With r2SCAN+rVV10, we obtain for Hg3SeS2 [Fdd2] a net magnetic moment of 0.0 μB/atom. Calculations on CuRh(SO4)2 [C2/m] with HSE06 yield a calculated band gap of 2.1 eV. Calculations on CdClF [P4/nmm] with r2SCAN+D4 yield a net magnetic moment of 0.0 μB/atom. Calculations on ScAg5 [C2/m] with r²SCAN yield a density of 9.04 g/cm³, an energy above competing phases of 61 meV/atom, a cohesive energy of 3.16 eV/atom and a states at Fermi level of 0.46 per eV per atom.